At the r2SCAN meta-GGA level, InSe [P41212] shows a median energy of the optical transitions of 4.009 eV.